* Li4Ba3Sn8 in C2/m: r²SCAN heat of formation -0.59 eV atom⁻¹
* Ca5Au3 in I4/mcm: r2SCAN+rVV10 heat of formation -0.68 eV atom⁻¹
* LiNb8O10 in I41/amd: r2SCANh heat of formation -2.32 eV atom⁻¹
* PbGeO3 (lead metagermanate) in R-3: r²SCAN heat of formation -1.65 eV atom⁻¹
* SrCu2GeS4 in I-42m: r2SCAN+rVV10 heat of formation -0.91 eV atom⁻¹
* Te3Se in C2/m: r2SCAN+rVV10 heat of formation 0.08 eV atom⁻¹
* berlinite aluminium orthophosphate: HSE06 heat of formation -2.78 eV atom⁻¹ [measured: formation enthalpy = -1733.4 kJ/mol (berlinite, 298.15 K)]
* CaHf4N5 in I4/m: r²SCAN heat of formation -1.84 eV atom⁻¹